Compound & Space group & Case & Method & Remark & Result & experimental value \\
\hline
Y2Si3P4O3 & P-421m & - & DFT (PBE) & - & hole mass (harmonic mean over directions) 0.860 m_e & - \\
ZnAl2Se4 & I-4 & uniaxial strain ε = -2% along [001] & r2SCAN meta-GGA & - & hole mass (harmonic mean over directions) 0.467 m_e; energy relative to the unstrained cell 1.306 meV/atom; uniaxial stress, positive in tension -0.845 GPa & - \\
zinc-blende AlSb & - & uniaxial strain ε = -1% along [111] & PBE+D3(BJ) & - & hole mass (harmonic mean over directions) 0.183 m_e & unstrained AlSb (zincblende, F-43m): hole mass = 0.4 m_e (300 K) \\
InAl2Sb3 & P3m1 & under 3 GPa pressure & PBEsol+SOC & - & hole mass (harmonic mean over directions) 0.110 m_e & - \\
rutile-type CaBr2 & P42/mnm & under 1 GPa pressure & DFT (PBE) & - & hole mass (harmonic mean over directions) 1.671 m_e & - \\
GaBiO4 & P3121 & biaxially strained by +3% in the (0001) plane, cell otherwise fixed & DFT (PBE) & doubtful & hole mass (harmonic mean over directions) 7.663 m_e & - \\
anhydrite (CaSO4) & Cmcm & -2.4% biaxial strain in the (001) plane, other dimensions held & AM05 & - & hole mass (harmonic mean over directions) 3.109 m_e & - \\
Ca2Cl3Br & P3m1 & - & PBE+D4 & - & hole mass (harmonic mean over directions) 1.633 m_e & - \\
Ba2SrHf3O9 & P4/mmm & - & DFT (PBEsol) & doubtful & hole mass (harmonic mean over directions) 1.262 m_e & - \\
GaN & - & 2D sheet & DFT (PBEsol) & - & hole mass (harmonic mean over directions) 1.192 m_e & - \\
Ga2SiO5 & Pnnm & - & DFT (PBE) & doubtful & hole mass (harmonic mean over directions) 4.307 m_e & - \\
InGaAl2O6 & Cm & +1.5% uniaxial strain along [001] & DFT-LDA & doubtful & hole mass (harmonic mean over directions) 1.127 m_e & - \\
SrTaSbO6 & F-43m & - & DFT (PBEsol) & doubtful & hole mass (harmonic mean over directions) 1.408 m_e & - \\
ScAlO3 & R3c & - & RPBE & - & hole mass (harmonic mean over directions) 1.129 m_e & - \\
Be3ZnO4 & Amm2 & - & RPBE & - & hole mass (harmonic mean over directions) 1.353 m_e & - \\
tetragonal SnTiO3 & P4mm & - & PBEsol+U & - & hole mass (harmonic mean over directions) 0.463 m_e & - \\
HfZrO4 & Pc & - & r2SCAN meta-GGA & doubtful & hole mass (harmonic mean over directions) 2.493 m_e & - \\
GeSe & - & 2D sheet & DFT (PBEsol) & - & hole mass (harmonic mean over directions) 0.115 m_e & - \\
GeSi2 & P-3m1 & uniaxial strain ε = +1.2% along [1-100] & DFT (PBEsol) & - & hole mass (harmonic mean over directions) 0.165 m_e; energy relative to the unstrained cell 1.356 meV/atom; uniaxial stress, positive in tension 1.783 GPa & - \\
Ga2O3 & Pna21 & at the lattice parameters of Al2O3 & r2SCAN+SOC & doubtful & hole mass (harmonic mean over directions) 1.965 m_e & - \\
AlInN2 & P4/mmm & at 3 GPa & DFT (PBE) & - & hole mass (harmonic mean over directions) 0.425 m_e & - \\
HfZr2SiO8 & I-4 & - & DFT (PBE) & - & hole mass (harmonic mean over directions) 2.208 m_e & - \\
LaAlTa2O8 & C2 & - & r2SCAN meta-GGA & doubtful & hole mass (harmonic mean over directions) 2.692 m_e & - \\
CsCuCl3 & C2221 & (001) plane strained biaxially by +0.5% & DFT (PBEsol) & - & hole mass (harmonic mean over directions) 2.273 m_e; energy relative to the unstrained cell 0.049 meV/atom; mean in-plane stress, positive in tension 0.165 GPa & - \\
Al5PAsSb3 & R3m & - & DFT (PBEsol) & - & hole mass (harmonic mean over directions) 0.208 m_e & - \\
Cs2PdF6 & Fm-3m & uniaxial strain ε = +2% along [111] & DFT (PBEsol) & doubtful & hole mass (harmonic mean over directions) 6.026 m_e & - \\
NaCa2Nb3O10 & P4/mmm & - & DFT (PBEsol) & doubtful & hole mass (harmonic mean over directions) 2.342 m_e & - \\
YTaO4 & P-4m2 & - & r2SCAN meta-GGA & - & hole mass (harmonic mean over directions) 1.345 m_e & - \\
Ba2TiSnO6 & P4/mmm & (110) plane strained biaxially by +2% & DFT (PBEsol) & doubtful & hole mass (harmonic mean over directions) 1.142 m_e & - \\
SnZnO2 & P4mm & - & DFT (PBE) & doubtful & hole mass (harmonic mean over directions) 1.068 m_e & - \\
CdSn3O4 & Cm & at the lattice parameters of CdZn3O4 & PW91 & doubtful: the gap is so narrow that the bands may be inverted & hole mass (harmonic mean over directions) 0.808 m_e & - \\
PbTi2SnO6 & P4/mmm & - & DFT (PBE) & - & hole mass (harmonic mean over directions) 0.346 m_e & - \\